Simulation summary

Si₂Cl₆* → SiCl₂SiCl₃* + Cl* on the Si-terminated Mo₅Si₃(110) surface | rev-vdW-DF2 | d(Si–Cl) at the transition state for the bond being cleaved 2.22 Å | rigid-slab imaginary frequency at the first-order saddle point, given as a positive number 30 1/cm | net atomic Bader charges summed over the adsorbate in the transition state -0.29 e | ZPE difference between transition state and initial state -0.02 eV
Si dangling bond with back-bonds to two Si and one Ge near the interface between SiO₂ and Si₀.₅Ge₀.₅(001) pseudomorphic to Si, 0.8 Å into the Si0.5Ge0.5 from interface 2, total charge 0, reaction: Si• + HCl → Si-Cl + H | LC-ωPBE (remark: one path at one site in one model; the released atom ends up bonded, not free; not checked against measurements) | reaction energy ΔEr (EFS − EIS) -0.94 eV
tetragonal rutile SnO₂, S substituting for O (S(O)), neutral, 1e20 defects/cm³ | r2SCAN + T-matrix and Boltzmann transport (remark: this method missed its lab check) | ⟨τph-def⁻¹⟩ at 1.5 THz 0.85 ns⁻¹ | ⟨τph-def⁻¹⟩ at 2 THz 3.9 ns⁻¹ | ⟨τph-def⁻¹⟩ at 3 THz 72 ns⁻¹ | ⟨τph-def⁻¹⟩ at 4 THz 49 ns⁻¹ | ⟨τph-def⁻¹⟩ at 6 THz 56 ns⁻¹ | ⟨τph-def⁻¹⟩ at 8 THz 78 ns⁻¹
SiCH₂CHCH₂* → CH₂CHCH₂* + Si* on the Co/Si-terminated CoSi₂(110) surface | harmonic transition-state theory on rev-vdW-DF2 (remark: this method missed its lab check on barriers) | decadic logarithm of the forward rate coefficient in s⁻¹ at 200 °C 3.6 | decadic logarithm of the forward rate coefficient in s⁻¹ at 300 °C 5.1 | decadic logarithm of the forward rate coefficient in s⁻¹ at 400 °C 6.3 | log₁₀(k_−1/s⁻¹), reverse step, per site with θ = 1 for each reacting adsorbate, T = 300 °C 7.0